At the PBEsol level, the Zr_Hf defect (next to 1 C and 5 N) in tetragonal Hf2Ti3CN4 (I4mm, #107) (with 10% zirconium) shows an electronic density of states near the Fermi level (within about 0.4 eV) of 0.355 states/eV per atom.

According to PBEsol, tetragonal Cs2OsO4 (I-42m, #121) has a calculated band gap of 1.38 eV.

At the r2SCAN level, a (110) slab of cubic V3W (Fm-3m, #225) (d_slab = 4.3 Å) shows an electronic density of states near the Fermi level (within about 0.2 eV) of 1.488 states/eV per atom.

At the HSE06 level, tetragonal KBe4As3 (P4/mmm, #123) shows a calculated widest band gap in the vicinity of the Fermi level of 1.046 eV and a calculated highest occupied to lowest unoccupied eigenvalue gap of 1.046 eV.

According to HSE06, a (010) slab of orthorhombic Ti2N2S (Cmc21, #36) (d_slab = 11.8 Å) has a ⟨d_NN⟩ of 1.929 angstrom, a film thickness (nucleus to nucleus) of 11.37 angstrom and a minimum atomic pair distance r_min of 1.719 angstrom.

At the HSE06 level, tetragonal Hf2Ni2GaBi (I-42d, #122) shows a unit cell dimension a of 6.015 angstrom, a length of lattice vector c of 11.99 angstrom, a density of 11.53 g cm⁻³, a ⟨d_NN⟩ of 2.543 angstrom and a mean interatomic distance between hafnium and its 10 nearest neighbouring atoms of 2.845 angstrom.

At the r2SCAN level, monoclinic Cd3O2S (Cc, #9) shows an electron effective mass of 0.08 m_e.

At the PBEsol level, orthorhombic Sr3CaSc2Ag8Ge6 (Fmm2, #42) shows a calculated band gap of 0.00 eV.

According to r2SCAN, a (11-20) slab of rhombohedral HfZrAsP (R3m, #160) (d_slab = 5.5 Å) has a calculated band gap of 0.00 eV.

At the HSE03 level, a (11-20) slab of rhombohedral Ti4CuAl3 (R3m, #160) (d_slab = 7.1 Å) shows a calculated band gap of 0.00 eV.

According to r2SCAN, the neutral Ga_Ti defect (14-fold site) in tetragonal Ti6Ga2N (P4/mmm, #123) (pure-element reservoirs, 36-atom supercell) has a formation enthalpy of 2.50 eV.

According to mBEEF, orthorhombic InAlGa2SbAs3 (Pmm2, #25) has a mixing energy relative to InAl3SbAs3 and InGa3SbAs3 in the Pmm2 structure of 9.256 meV per atom.